Task: estimate the mBEEF result for Ta3Co4Ge2Si2 (space group Immm) (remark: doubtful: it includes the strain energy of another functional's geometry).
Answer: formation energy -0.4 eV/atom

Task: estimate the PET-OMat-S (machine-learned potential) result for the Ag-Zn compound Ag<sub>5</sub>Zn<sub>4</sub> (space group I4/mmm).
Answer: formation energy 0.0 eV/atom

Task: estimate the HSE06 result for ordered Ga<sub>0.875</sub>Al<sub>0.125</sub>As<sub>0.25</sub>Sb<sub>0.75</sub> (space group R3m) (remark: doubtful: it includes the strain energy of another functional's geometry).
Answer: formation energy -0.3 eV/atom

Task: estimate the PET-MAD-S 1.6 (machine-learned potential) result for Ga3PBi2 (space group P4/mmm).
Answer: formation energy 0.3 eV/atom

Q: What does TM give for the Mg-Pd-Ga compound Mg<sub>2</sub>Pd<sub>2</sub>Ga (space group Immm) (remark: doubtful: it includes the strain energy of another functional's geometry)?
A: The formation energy is -0.5 eV/atom.

Task: estimate the r2SCAN+rVV10 result for In<sub>8</sub>Al<sub>2</sub>As<sub>8</sub>BiSb (space group Pm) (remark: doubtful: it includes the strain energy of another functional's geometry).
Answer: formation energy -0.3 eV/atom

Task: estimate the PET-MAD-S 1.6 (machine-learned potential) result for CsAsCl6 (space group R-3m).
Answer: formation energy -1.1 eV/atom

Q: What does WC give for ordered HgSn<sub>2</sub>Se<sub>2.5</sub>Te<sub>0.5</sub> (space group P3m1) (remark: doubtful: it includes the strain energy of another functional's geometry)?
A: The formation energy is -0.4 eV/atom.

Q: What does SOGGA give for Mg2Zn5O7 (space group Imm2) (Imm2 order with 43% unlike pairs) (remark: doubtful: it includes the strain energy of another functional's geometry)?
A: The formation energy is -1.8 eV/atom.

Task: estimate the PET-OMat-S (machine-learned potential) result for Zr4NbN5 (space group R-3m).
Answer: formation energy -1.6 eV/atom

Q: What does r2SCAN give for Ca2Ru2O7 (space group Fd-3m)?
A: The formation energy is -1.9 eV/atom.

Task: estimate the MACE-MPA-0 (machine-learned potential) result for Li<sub>5</sub>PTe (space group P4/mmm).
Answer: formation energy -0.8 eV/atom

Task: estimate the MS-B86bl result for ZrNiSi2 (space group Cmcm).
Answer: formation energy -0.7 eV/atom

Q: What does WC give for LaLiF<sub>4</sub> (lanthanum lithium fluoride) (space group P4/mmm)?
A: The formation energy is -3.6 eV/atom.

Task: estimate the r2SCAN result for hafnium digermanide (HfGe<sub>2</sub>) (space group I4/mmm).
Answer: formation energy -0.2 eV/atom

Task: estimate the r2SCAN+D3(BJ) result for ZnGaSnSb<sub>3</sub> (zinc gallium tin antimonide) (space group Imm2).
Answer: formation energy -0.1 eV/atom